First-principles data

GaAs:P (F-43m, N_P = 3.4×10²⁰ cm⁻³, 1.56% of As sites), periodic dopant array, charge state q = 0, cell fixed to the undoped r2SCAN lattice, local symmetry -43m by r2SCAN (remark: not checked against measurements) → interatomic distance from P averaged over its first nearest neighbors (1NN) 2.391 angstrom, displacement of the P atom from its ideal lattice site 0.00 angstrom, average first-shell distance around the replaced atom in the undoped lattice 2.454 angstrom